Formula; Symmetry; System; Theory; Work function [eV]
In2GaSb3; C2/m; (001) surface plane, 16.8 Å film; PBEsol; 4.40
Mg2Rh3In; Cmmm; (100) surface, 11.0 Å film; BEEF-vdW; 4.55
MgZn2-type ScTc2; -; (10-10) surface plane, 13.5 Å film; PBEsol; 3.74
PdZn5; Amm2; (010) surface, 7.0 Å film; PBEsol; 4.34